Calculated properties

compound  case  functional  remark  +6/+5 trap level above the valence band edge of amorphous InGaZnO4 [eV]
Se-decorated O vacancy near the interface of amorphous SiO2 on amorphous InGaZnO4  at a depth of 1.3 Å in amorphous InGaZnO4 from interface 1  TASK  one site in one model; a metastable level in HSE06; the passivant doesn't stay bonded at the defect; includes a wider rearrangement of the stack; an unsure charge correction; the same calculation in HSE06 missed its lab check  1.17